Simulation summary

rhombohedral CsNa₂As (R3̄m) was studied in AM05, where its lowest optical phonon at the zone centre (negative if imaginary) equals 32.27 cm⁻¹.

Within PBEsol, MnIr2Al4 (R-3m) is found to have a lowest optical phonon at the zone centre (negative if imaginary) of 84.02 cm⁻¹.